Simulation summary

Crystal & Symmetry & Functional & Remark & Effective mass of electrons [m0] \\
\hline
CrSeI & P21/m & TM & doubtful & 1.43 \\